Simulation summary

Calculations on 4H-SiC:Sn (P63mc, 1.56% of C sites, [Sn] = 7.6×10²⁰ cm⁻³) (periodic array of neutral dopants, site beside 4 Si (hexagonal), at the undoped r2SCAN lattice, site symmetry 3m, no spin-orbit coupling) with HSE06 on r²SCAN geometries (remark: not checked against measurements) yield a calculated forbidden energy gap of the dopant-free host of 3.136 eV.
Calculations on crystalline germanium (Fd-3m) with 2.0×10²⁰ cm⁻³ of antimony impurities occupying 0.463% of the lattice sites (periodic array of neutral dopants, at the undoped r2SCAN lattice, no spin-orbit coupling, conduction band edge taken at L) with r²SCAN (remark: not checked against measurements; the band edge that is followed isn't the host's outermost in this method) yield a calculated forbidden energy gap of the dopant-free host of 0.448 eV.